Simulation summary

crystal, space group, system, functional, remark, result
Zr3Ti3GaSb2, P-62m, -, DFT-HSE06, -, elastic constant C33 200.3 GPa; elastic constant C44 90.35 GPa; Poisson's ratio (Hill average) 0.244
RbGeVCl6, P312, -, DFT-HSE06, doubtful, hole mass (harmonic mean over directions) 3.055 m_e
KCaBiI6(11-20), No. 149, 7.9 Å film, HSE12s, -, calculated band gap 3.08 eV
ordered PbS0.5Se0.5, No. 129, "v_Se^× center, 32-atom cell, from the pure elements", PET-OMat-S (machine-learned potential), -, defect formation energy 2.14 eV